Computed values

Within r²SCAN, TiVCP (P$\bar{6}$m2, #187) is found to have an unscreened Drude plasma energy of 2.18 eV, a lowest-energy plasmon of 21.60 eV, a solar absorptance of an opaque sample of 45 %, a luminous transmittance T$_{lum}$ for a 10 nm thin film of 26 %, a hyperbolic bandwidth of 0.00 eV and a mean imaginary part of the interband dielectric function from 800 to 2500 nm of 42.